Computed values

Calculations on Bi substituting for Sb in CeSb (space group Fm-3m) (1 in 16) with DFT-PBEsol yield a substitutional energy of 0.48 eV.
Calculations on S substituting for F in SrPO3F (space group P21/c) (1 in 4) with SevenNet-0 (machine-learned potential) yield a substitutional energy of 4.90 eV.